Computed values

With dielectric-dependent range-separated hybrid r2SCAN, we obtain for Ti on Mo's site beside O on S's site in free-standing monolayer 2H-MoS2 a most stable charge with Fermi level in mid gap of -1 e, a highest stable charge of 1 e and a lowest stable charge of -2 e.